Calculated properties

aqueous Si-O bond rupture in the Si(OSiH₃)₂(NH₂)-OSiH₃ cluster model of Si oxynitride with HF and H₃O⁺ as co-reactants, 3 extra explicit H2O, [preassociated etchant] = 1 M, associative alternative to the lowest-energy path found / PBE0-D3(BJ)/SMD//B3LYP-D4 (remark: this method missed its lab check) / Gibbs free energy barrier at 25 °C (largest rise from the reactants or any preceding minimum): 47.4 kJ/mol
amorphous mixed oxide of indium, gallium and zinc in the atomic proportions 1:4:1, Ga atom (bonded to 4 O; 3.34 Å from the defect) at an O vacancy (charge +2; the missing O was bonded to 1 In and 2 Ga; nearest metals Ga at 2.4 Å, In at 2.5 Å, Ga at 2.9 Å, Ga at 2.9 Å and Ga at 3.3 Å) / DFT (r2SCAN) (remark: not checked against measurements; a learned potential made the glass; without the cell's charged background, about 0.2 eV higher per unit of positive charge; with the core hole its sign may differ) / Ga 1s binding energy shift without final-state effects, relative to the Ga average in the defect-free film: 0.15 eV / initial-state contribution to the Ga 1s binding energy shift, referenced to the same atom with no defect present: 0.26 eV
(2×2)-O_hcp/Ru(0001) at θ_O = 0.25, surface Ru atom (bonded to H, O and 9 Ru, and to Si of the adsorbate; 1.0 Å below the adsorbate-free surface's top heavy atom; one of 2 alike) beside reacted SiH3(NMe2) (split into C2H7NSi (on Ru) and 2 × H (on Ru)), areal coverage of 0.99 per square nanometer / r²SCAN+rVV10 (remark: other products may be lower) / length of the Ru–H bond: 1.80 Å / length of the Ru–O bond: 2.06 Å / shortest Ru–Ru bond length: 2.67 Å / largest bond length d(Ru–Ru): 2.81 Å / substrate–adsorbate bond distance d(Ru–Si): 2.34 Å
tetragonal HfO₂, Si_Hf, each chemical potential set to the energy per atom of the pure element / hybrid DFT (HSE06) (remark: a hybrid suits this metal reservoir poorly; not checked against measurements) / formation energy ΔE_f with the Fermi level at the center of the bandgap: 3.36 eV / most stable charge state with the Fermi level at midgap: 0.00 e / defect formation energy ΔH_D,q (q = 0, E_F = E_V): 3.36 eV
gaseous HfCp2H2, name: bis(cyclopentadienyl)dihydridohafnium / ωB97M-V//ωB97X-D3(BJ) / energy of the optimised, rearranged cation relative to the vertically ionised molecule: -2.13 eV
unimolecular gas-phase decomposition of RuF₂(CO) to RuF₂ + CO / CCSD(T)//ωB97X-D3(BJ) (remark: not checked against measurements) / D_0: 0.93 eV
third transition state in the aqueous cleavage of the Si-N bond of SiF3-NHSiH3 (a cluster model of silicon nitride) by F⁻, 1 further explicit water, etchant at 1 mol/L, associative path; at this point: Si-N breaks / ωB97M-V/SMD//B3LYP-D4 / WBI(Si–N_leaving): 0.05 / net atomic charge of the silicon centre from intrinsic atomic orbitals: 2.03 e / leaving N atom charge (IAO): -1.02 e
polar orthorhombic (Pca21) HfO2 with Sc on 6.25% of the cation sites and compensating vacancies on 1.56% of the O sites, stress-free, one quasi-random Hf30Sc2O63 cell, uniform polarization reversal through the tetragonal structure / r²SCAN+rVV10 (remark: not checked against measurements) / ΔE_sw (switching barrier): 66.5 meV per formula unit / ΔE between final and initial polarization states, E_final − E_initial, with dopants kept on their original sites: 5.7 meV per formula unit / c-axis spontaneous polarization, half the polarization change on switching: 50.3 μC cm⁻²
low-density amorphous structure of InGaZnO₄ at 5.24 grams per cubic centimetre, O atom (bonded to 2 Ga and 1 Zn; 3.75 Å from the defect) at interstitial H (charge -1; as H on metal; nearest metals In at 1.7 Å, Ga at 3.1 Å, Ga at 3.5 Å, Zn at 3.7 Å and Ga at 3.7 Å) / LAK on r²SCAN geometries (remark: such values missed their lab check; a learned potential made the glass; usually not the lowest form at this charge; the sign means little, as η is near 1) / C_Q (e²qQ/h) of ¹⁷O: 4.70 MHz
Al(CH₃)Cl₂(a) → AlCl₂(a) + CH₃(a) on the molybdenum (111) surface / harmonic transition-state theory on rev-vdW-DF2 (remark: this method missed its lab check on barriers) / log10 of the forward rate coefficient in s⁻¹ at 200 °C: 6.9 / log10 of the forward rate coefficient in s⁻¹ at 300 °C: 7.8 / log10 of the forward rate coefficient in s⁻¹ at 400 °C: 8.5 / log10 of the reverse rate coefficient in s⁻¹ per surface site at 300 °C, for unit coverages of the reacting species: 8.4 / log10 γ at 300 °C, γ = reaction probability per gas-surface collision: 0.0
Si(100) (2×1) reconstructed surface with every dimer atom capped by one H, reaction Si-H* + MoO2Cl2 → Si-MoO2Cl* + HCl at a full inhibitor layer of butylphosphonic acid (bound by BuPO3H2 + H* → PC4H10O3* + H2; 5.1 per nm²), lateral cell area: 1.18 nm² / rev-vdW-DF2//r²SCAN+rVV10 (remark: not checked against measurements; from a constrained structure, not a true saddle; other bonds change too) / transition-state energy relative to the separated reactants: 4.37 eV / surface reaction barrier starting from the adsorbed state: 4.65 eV / E_TS(inhibited) − E_TS(uninhibited), each at its best site: 3.66 eV
N₂H₄/α-cristobalite SiO₂(101) with 4.9 Si–CH₃ nm⁻², non-dissociative adsorption, θ = 0.61 nm⁻² / ωB97M-V//r²SCAN+rVV10 (remark: not checked against measurements) / adsorption energy (negative if bound): -0.41 eV
the gas-phase dissociation AlCl(SMe)⁻ → Al(SMe) + Cl⁻ / ωB97M-V//ωB97X-D3(BJ) (remark: not checked against measurements) / D(0 K): 1.79 eV
amorphous TiO₂ with 4.1 OH per nm², carrying the product of O-H* + MoO₂Cl₂ → O-MoO₂Cl* + HCl, reaction MoO2Cl* + H2 → MoHOCl(OH)*, surface cell area 1.46 nm², p = 10 Pa / transition-state theory on r²SCAN+rVV10 (remark: not checked against measurements; one patch of a glass that a learned potential made; the precursor's own reaction is doubtful; with estimated vibrations) / base-10 logarithm of the Arrhenius A factor for reaction from the adsorbed precursor state in s⁻¹ at 250 °C: 9.0 / log10[k(250 °C)/s⁻¹] for the adsorbed precursor state reacting: -4.9
CH₂OH* → CH₂* + OH* on the Sc/Si-terminated ScSi(010) surface (lattice parameters c < a < b) / RPBE//rev-vdW-DF2 (remark: not checked against measurements; the program warned about an electronic state) / reaction energy for separately adsorbed reactants and products: -1.14 eV
short-circuited CoAl(001)/AlN(0001)/CoAl(001) capacitor with a wurtzite film and Al-terminated electrodes, ferroelectric thickness 8 cation layers, mismatch strain applied to CsCl-type CoAl, abrupt junctions, one domain, layer 1 next to the electrode that P points away from / r²SCAN+rVV10 (remark: not checked against measurements) / out-of-plane polar offset Δz(cation–anion) at cation plane 1: 0.62 Å / out-of-plane polar offset Δz(cation–anion) at cation plane 2: 0.60 Å / out-of-plane polar offset Δz(cation–anion) at cation plane 3: 0.60 Å / out-of-plane polar offset Δz(cation–anion) at cation plane 4: 0.60 Å / out-of-plane polar offset Δz(cation–anion) at cation plane 5: 0.60 Å / out-of-plane polar offset Δz(cation–anion) at cation plane 6: 0.60 Å
dissociation of GaHI⁻ into GaI and H⁻ in the gas phase / ωB97M-V//ωB97X-D3(BJ) (remark: not checked against measurements) / D(0 K): 2.49 eV
β-Si₃N₄(0001) with surface densities of 6.0 nm⁻² for NH₂ and 6.0 nm⁻² for NH, recoil ejection of Si(NH2) from the surface, Si(NH₂) launched as a whole along the outward normal, its Si having 3 bonds to surface N and lying 2.27 Å below the outermost atom, 1.50 nm² surface cell, T = 0 K / DFT (r2SCAN) (remark: not checked against measurements) / energy cost of removing a neutral Si(NH₂) group with both fragment and surface held rigid: 12.71 eV
gas-phase dissociative electron attachment e⁻ + GaCl2(OPh) → GaCl(OPh) + Cl⁻ / B2GP-PLYP-D3(BJ)//ωB97X-D3(BJ) (remark: not checked against measurements) / thermochemical threshold at 0 K: 0.63 eV
gaseous SH(OEt)⁻, doublet, anion of: ethoxohydridosulfur / ωB97X-D3(BJ) / net Hirshfeld charge on the S atom: -0.45 e / charge from Hirshfeld population analysis on the lone H bound to the central S: 0.01 e / Hirshfeld charge on the ethoxy ligand: -0.56 e / S Hirshfeld spin population: 0.53 / Hirshfeld spin population on the terminal H atom bonded to the central S: 0.01 / Hirshfeld spin on the OEt group: 0.46
one F atom replacing one O atom in amorphous In-Zn oxide (In:Zn atomic ratio 1:1), O site originally coordinated by two Zn at 1.86 and 1.88 Å and one In at 2.07 Å / hybrid DFT (HSE06) (remark: a learned potential made the glass; not checked against measurements; one site in one model) / O vacancy filling energy relative to ½F₂ (q = 0 empty, q = +1 filled, E_F at the CBM, negative if exothermic): -4.05 eV / O vacancy filling energy relative to ½F₂ (q = +2 empty, q = +1 filled, E_F at the CBM, negative if exothermic): -4.88 eV
methanol vapor adsorbed on unpassivated Pd(111), non-dissociative adsorption, θ = 0.95 nm⁻² / r²SCAN+rVV10 / net atoms-in-molecules (Bader) charge on the adsorbate: 0.05 e / work function change upon adsorption: -0.68 eV
AlHMe2 adsorbed on bare cubic TaN(100), distorted, coverage 0.65 per nm², intact / vdW-DF2 (remark: the thin slab distorts; the surface is metastable, as it has a lower form) / shortest H_ads–Ta_surf bond distance: 1.94 Å
hydroxylated alpha-phase Al₂O₃ (0001) with 15.3 × 10¹⁴ bridging OH groups per cm², W atom (bonded to O and 4 F, and to O of the surface) of intact adsorbed WOF4, areal coverage of 0.73 per square nanometer / r²SCAN+rVV10 / length of the W–O bond: 1.68 Å / smallest bond length d(W–F): 1.86 Å / maximum W–F bond length: 1.89 Å / W–O(surf) bond length: 2.29 Å / z coordinate relative to the highest non-hydrogen atom of the slab without adsorbate: 2.6 Å